Computed values

* C1 S2 Si2 [I4̄m2, #119]: HSEsol calculated band gap 1.35 eV
* Cu1 Mg1 Na1 Te2 [R3m, #160]: hybrid DFT (HSE06) calculated band gap 1.75 eV